Calculated properties

At the DFT-PBEsol level, Rb$_{3}$NbO$_{4}$ (space group I$\bar{4}$2m) shows a hole effective mass (harmonic mean over directions) of 3.443 m_0, a Hill-averaged shear modulus G$_{H}$ of 8.91 GPa, an E$_{VRH}$ of 24.42 GPa, an elastic constant C$_{11}$ of 42.39 GPa and an elastic constant C$_{12}$ of 24.71 GPa. According to r2SCAN+rVV10, Be$_{2}$Si$_{2}$P$_{3}$As (space group Pm) (ordering with P1 symmetry, 50% of pairs unlike) (remark: doubtful: the gap is so narrow that the bands may be inverted) has a hole effective mass (harmonic mean over directions) of 0.318 m_0. According to r2SCAN+rVV10, HfPtS$_{4}$ (space group P1) (remark: doubtful) has a hole effective mass (harmonic mean over directions) of 1.106 m_0. According to SCC-DFTB+LJ (tight binding), C$_{18}$H$_{10}$S$_{4}$ (space group P$\bar{1}$) (remark: doubtful) has a hole effective mass (harmonic mean over directions) of 7.045 m_0. According to DFT-PBEsol, Na5H4F (space group R-3m) (-1% biaxial strain in the (0001) plane) has a hole effective mass (harmonic mean over directions) of 2.069 m_0, a total energy per atom referenced to zero strain of 0.701 meV atom⁻¹ and an average of the two in-plane principal stresses (tension taken as positive) of -0.688 GPa. At the DFT-r2SCAN level, Hf$_{3}$ZrO$_{8}$ (space group I$\bar{4}$2m) (remark: doubtful) shows a hole effective mass (harmonic mean over directions) of 1.278 m_0. At the PBEsol+D3(BJ) level, Cd$_{3}$Be$_{2}$Te$_{5}$ (space group Imm2) shows a hole effective mass (harmonic mean over directions) of 0.234 m_0. At the LAK level, Mg$_{2}$LaSbO$_{6}$ (space group R3) shows a hole effective mass (harmonic mean over directions) of 2.547 m_0.